Relaxed structures from a DFT study of N on O's site next to N on O's site in LaAlO3 (R-3c)

They can include metastable forms, forms that only their symmetry keeps from distorting, and reference structures, such as a clean host or a free molecule. Many lattices were held, and may come from another functional. Learned potentials proposed many of the starting structures, and made any amorphous part.

A supercell with the defect (16 Al, 16 La, 2 N and 46 O atoms), relaxed in r2SCAN:
80
Lattice="0 -6.1994 8.7408 -5.3688 3.0997 8.7408 -5.3688 -3.0997 -8.7408" pbc="T T T"
La -5.363 -3.071 -5.456
Al -2.684 -1.549 -4.358
O -5.316 -4.63 -3.356
O -4.146 -2.22 -3.336
O -6.818 -2.418 -3.223
Al -5.371 -3.13 -2.198
O -3.944 -3.867 -1.188
O -6.614 -4.035 -1.085
La -8.026 -1.586 -1.125
La -2.706 -1.555 -1.129
La -5.359 -6.226 -1.035
O -5.453 -1.615 -1.049
Al -2.683 -4.624 0.009
Al -10.541 -0.004 0
Al -5.403 -0.008 0.006
N -1.558 -0.305 0.53
O -7.981 -3.061 1.019
O -2.592 -2.988 1.01
O -6.864 -0.63 1.04
O -5.096 -7.655 1.056
O -4.098 -5.208 1.122
La -5.397 -3.104 1.079
O -6.783 -5.48 1.155
O -9.526 -0.868 1.237
O -4.236 -0.874 1.224
Al -5.338 -6.184 2.199
Al -8.052 -1.555 2.19
Al -2.793 -1.573 2.197
O -1.226 -2.203 3.116
O -3.907 -6.87 3.247
O -6.593 -2.26 3.18
O -2.716 -0.03 3.231
O -6.6 -7.114 3.285
La -8.046 -4.655 3.296
La -2.681 -4.673 3.316
O -9.263 -2.486 3.326
O -3.912 -2.487 3.337
O -8.108 -0.035 3.339
La -5.392 0.006 3.286
O -5.469 -4.691 3.354
Al -2.678 1.538 4.345
Al -10.711 -3.111 4.385
Al -5.374 -3.105 4.375
O -7.96 -6.182 5.411
O -2.614 -6.167 5.439
O -6.816 -3.732 5.446
O -5.315 -1.528 5.407
O -4.104 0.841 5.363
La -5.375 -6.199 5.475
O -4.124 -3.942 5.544
O -1.396 -3.808 5.55
La -8.055 -1.551 5.47
La -2.68 -1.576 5.485
O -6.79 0.725 5.544
O -9.481 -3.949 5.56
Al -5.339 -0.02 6.544
Al -8.039 -4.65 6.562
Al -2.743 -4.691 6.626
O -3.903 -0.771 7.533
O -6.623 -5.361 7.571
La -5.377 -3.111 7.65
O -9.243 -5.561 7.661
O -4.043 -5.551 7.658
O -8.117 -3.136 7.734
O -2.792 -3.139 7.704
O -6.601 -0.895 7.68
O -5.23 1.471 7.658
N -1.39 -5.582 7.91
Al -2.685 -1.556 8.737
O -5.327 -4.595 9.804
La -2.74 -4.579 9.841
O -4.132 -2.16 9.832
La -5.366 -0.003 9.801
La -8.004 -4.611 9.853
O -6.808 -2.344 9.935
Al -5.376 -3.072 10.953
O -3.949 -3.776 11.987
O -6.616 -3.989 12.064
O -5.472 -1.569 12.101
La -5.364 -3.139 14.238

A supercell with the defect (16 Al, 16 La, 2 N and 46 O atoms), relaxed in HSE06:
80
Lattice="0 -6.1994 8.7408 -5.3688 3.0997 8.7408 -5.3688 -3.0997 -8.7408" pbc="T T T"
La -5.363 -3.076 -5.447
Al -2.683 -1.552 -4.357
O -5.3 -4.607 -3.393
O -4.169 -2.181 -3.335
O -6.841 -2.421 -3.201
Al -5.369 -3.131 -2.198
O -3.92 -3.871 -1.217
O -6.592 -4.078 -1.091
La -8.026 -1.591 -1.13
La -2.703 -1.546 -1.129
La -5.355 -6.232 -1.031
O -5.468 -1.639 -1.02
Al -2.683 -4.623 0.01
Al -10.536 -0.005 0.001
Al -5.405 -0.01 0.006
N -1.566 -0.266 0.49
O -5.083 -7.632 1.025
O -7.971 -3.036 0.98
O -2.582 -2.965 0.979
O -6.879 -0.593 1.046
O -4.117 -5.172 1.125
La -5.401 -3.101 1.074
O -6.803 -5.475 1.179
O -4.249 -0.873 1.247
O -9.547 -0.862 1.267
Al -5.336 -6.186 2.198
Al -8.052 -1.557 2.188
Al -2.798 -1.585 2.203
O -1.21 -2.207 3.091
O -3.882 -6.875 3.219
O -6.574 -2.27 3.15
O -2.722 -0.051 3.249
O -6.58 -7.15 3.28
La -8.042 -4.663 3.297
La -2.679 -4.682 3.322
O -9.245 -2.529 3.319
O -3.894 -2.528 3.335
La -5.391 0.002 3.288
O -5.48 -4.716 3.387
O -8.117 -0.062 3.374
Al -2.678 1.538 4.34
Al -10.709 -3.114 4.388
Al -5.375 -3.107 4.375
O -7.946 -6.16 5.38
O -2.598 -6.148 5.413
O -5.303 -1.505 5.372
O -4.126 0.884 5.36
La -5.377 -6.195 5.475
O -6.835 -3.693 5.451
La -2.677 -1.58 5.485
La -8.055 -1.548 5.469
O -9.501 -3.945 5.594
O -4.145 -3.941 5.57
O -1.415 -3.767 5.557
O -6.808 0.728 5.572
Al -5.337 -0.021 6.543
Al -2.742 -4.69 6.632
Al -8.039 -4.65 6.563
O -6.604 -5.365 7.543
O -3.878 -0.772 7.498
La -5.376 -3.115 7.649
O -9.223 -5.601 7.657
O -4.029 -5.591 7.652
O -2.818 -3.152 7.731
O -6.579 -0.935 7.679
O -5.232 1.446 7.687
O -8.126 -3.158 7.769
N -1.382 -5.581 7.895
Al -2.687 -1.554 8.734
O -5.317 -4.573 9.772
La -2.741 -4.574 9.832
O -4.15 -2.121 9.836
La -5.371 0.004 9.798
La -8.001 -4.605 9.855
O -6.829 -2.337 9.967
Al -5.374 -3.071 10.954
O -3.926 -3.777 11.957
O -6.595 -4.031 12.061
O -5.485 -1.597 12.142
La -5.368 -3.139 14.24

A supercell with the defect (16 Al, 16 La, 2 N and 46 O atoms), relaxed in PBEsol:
80
Lattice="0 -6.1994 8.7408 -5.3688 3.0997 8.7408 -5.3688 -3.0997 -8.7408" pbc="T T T"
La -5.36 -3.076 -5.448
Al -2.682 -1.552 -4.357
O -5.29 -4.598 -3.403
O -4.173 -2.166 -3.33
O -6.847 -2.422 -3.195
Al -5.372 -3.132 -2.198
O -3.917 -3.872 -1.222
O -6.588 -4.093 -1.096
La -8.027 -1.59 -1.13
La -2.709 -1.552 -1.134
La -5.355 -6.234 -1.031
O -5.478 -1.645 -1.011
Al -2.682 -4.625 0.008
Al -10.538 -0.009 0.005
Al -5.407 -0.01 0.006
N -1.58 -0.271 0.507
O -5.079 -7.635 1.017
O -7.96 -3.03 0.972
O -2.572 -2.966 0.967
O -4.12 -5.166 1.129
La -5.399 -3.1 1.075
O -6.885 -0.581 1.051
O -6.806 -5.477 1.182
O -4.257 -0.873 1.248
O -9.551 -0.867 1.275
Al -5.338 -6.186 2.198
Al -8.051 -1.558 2.189
Al -2.785 -1.574 2.187
O -6.568 -2.267 3.146
O -1.204 -2.206 3.09
O -3.879 -6.873 3.216
O -6.576 -7.158 3.277
La -8.041 -4.662 3.297
La -2.68 -4.679 3.32
O -9.24 -2.543 3.314
O -3.887 -2.536 3.324
La -5.388 0 3.288
O -2.728 -0.05 3.256
O -5.489 -4.72 3.392
O -8.127 -0.069 3.384
Al -2.677 1.54 4.341
Al -10.711 -3.113 4.385
Al -5.371 -3.106 4.372
O -7.935 -6.152 5.372
O -2.579 -6.142 5.408
O -5.287 -1.498 5.362
O -4.132 0.899 5.365
La -5.377 -6.192 5.474
O -6.834 -3.68 5.456
La -2.678 -1.579 5.479
La -8.057 -1.548 5.468
O -9.504 -3.944 5.594
O -4.143 -3.942 5.567
O -1.411 -3.756 5.57
O -6.813 0.725 5.576
Al -5.338 -0.02 6.542
Al -2.739 -4.692 6.634
Al -8.039 -4.648 6.562
O -6.603 -5.364 7.542
O -3.873 -0.767 7.494
O -9.224 -5.611 7.648
O -4.032 -5.604 7.641
La -5.375 -3.117 7.647
O -2.83 -3.157 7.737
O -6.575 -0.949 7.671
O -5.243 1.445 7.699
O -8.136 -3.164 7.775
N -1.397 -5.588 7.913
Al -2.685 -1.553 8.734
O -5.309 -4.566 9.762
La -2.748 -4.565 9.838
O -4.152 -2.11 9.841
La -5.37 0.006 9.795
La -8 -4.603 9.854
O -6.832 -2.339 9.969
Al -5.376 -3.07 10.954
O -3.925 -3.771 11.957
O -6.592 -4.045 12.054
O -5.499 -1.603 12.15
La -5.367 -3.136 14.24

A supercell with the defect (16 Al, 16 La, 2 N and 46 O atoms), relaxed in RPBE:
80
Lattice="0 -6.1994 8.7408 -5.3688 3.0997 8.7408 -5.3688 -3.0997 -8.7408" pbc="T T T"
La -5.363 -3.073 -5.457
Al -2.682 -1.55 -4.355
O -5.295 -4.6 -3.4
O -4.163 -2.172 -3.321
O -6.837 -2.414 -3.202
Al -5.372 -3.13 -2.198
O -3.928 -3.875 -1.212
O -6.598 -4.085 -1.102
La -8.03 -1.587 -1.128
La -2.704 -1.554 -1.129
La -5.359 -6.234 -1.033
O -5.478 -1.642 -1.014
Al -2.683 -4.627 0.007
Al -10.548 -0.009 0.006
Al -5.407 -0.009 0.005
N -1.571 -0.302 0.556
O -5.087 -7.64 1.029
O -7.962 -3.033 0.976
O -2.575 -2.973 0.972
O -4.112 -5.174 1.134
La -5.395 -3.101 1.077
O -6.876 -0.588 1.057
O -6.797 -5.474 1.176
O -4.247 -0.866 1.236
O -9.539 -0.862 1.262
Al -5.338 -6.184 2.2
Al -8.051 -1.557 2.189
Al -2.779 -1.564 2.176
O -1.211 -2.206 3.095
O -3.89 -6.872 3.229
O -6.579 -2.269 3.156
O -6.586 -7.148 3.273
La -8.043 -4.658 3.295
La -2.681 -4.671 3.317
O -9.251 -2.533 3.306
O -3.894 -2.523 3.314
La -5.387 0.001 3.286
O -2.729 -0.046 3.258
O -5.486 -4.713 3.387
O -8.129 -0.063 3.378
Al -10.712 -3.11 4.383
Al -5.37 -3.104 4.371
O -7.939 -6.153 5.377
O -2.575 -6.144 5.417
O -5.289 -1.5 5.364
O -4.122 0.892 5.375
La -5.377 -6.194 5.474
O -6.823 -3.688 5.463
La -2.677 -1.577 5.473
La -8.057 -1.548 5.467
O -9.492 -3.936 5.581
O -4.128 -3.935 5.556
O -1.401 -3.766 5.574
O -6.805 0.726 5.567
Al -5.339 -0.021 6.541
Al -2.741 -4.692 6.634
Al -8.041 -4.647 6.561
O -3.885 -0.776 7.504
O -9.246 -5.6 7.639
O -4.042 -5.595 7.634
O -6.618 -5.37 7.553
La -5.376 -3.115 7.648
O -2.819 -3.16 7.738
O -6.587 -0.943 7.663
O -5.254 1.444 7.697
O -8.136 -3.162 7.771
N -1.402 -5.591 7.921
Al -2.684 -1.554 8.734
O -5.309 -4.57 9.767
La -2.743 -4.57 9.845
O -4.142 -2.119 9.846
La -5.37 0.006 9.796
La -8.003 -4.606 9.856
O -6.822 -2.337 9.957
Al -5.376 -3.07 10.953
O -3.936 -3.775 11.967
O -6.601 -4.036 12.05
O -5.497 -1.597 12.143
Al -2.677 -4.657 13.085
La -5.367 -3.133 14.24
